HSE06 hybrid DFT predicts that Zn(Si) in beta-Si3N4 (in its lowest form at each charge) (remark: not checked against measurements) has a lowest principal value of the elastic dipole (positive if it expands the crystal) (charge -2, Fermi level at the valence band top) of 11.1 eV, a middle principal value of the elastic dipole (positive if it expands the crystal) (charge -2, Fermi level at the valence band top) of 16.7 eV and a highest principal value of the elastic dipole (positive if it expands the crystal) (charge -2, Fermi level at the valence band top) of 17.6 eV. HSE06 hybrid DFT predicts that B(i) in monoclinic HfO2 (in its lowest form at each charge) (remark: not checked against measurements) has a lowest principal value of the elastic dipole (positive if it expands the crystal) (charge +1, Fermi level at the valence band top) of 1.6 eV, a middle principal value of the elastic dipole (positive if it expands the crystal) (charge +1, Fermi level at the valence band top) of 8.2 eV and a highest principal value of the elastic dipole (positive if it expands the crystal) (charge +1, Fermi level at the valence band top) of 9.5 eV. HSE06 hybrid DFT gives Be(Al) in α-Al2O3 (R-3c, No. 167) (in its lowest form at each charge) (remark: not checked against measurements) a lowest principal value of the elastic dipole (positive if it expands the crystal) (charge -1, Fermi level at the valence band top) of -1.9 eV, a middle principal value of the elastic dipole (positive if it expands the crystal) (charge -1, Fermi level at the valence band top) of 0.4 eV and a highest principal value of the elastic dipole (positive if it expands the crystal) (charge -1, Fermi level at the valence band top) of 0.4 eV. DD-r²SCAN gives O(i)-O(i) in diamond-cubic Ge (in its lowest form at each charge) a lowest principal value of the elastic dipole (positive if it expands the crystal) (charge 0) of 5.3 eV, a middle principal value of the elastic dipole (positive if it expands the crystal) (charge 0) of 10.0 eV and a highest principal value of the elastic dipole (positive if it expands the crystal) (charge 0) of 15.1 eV.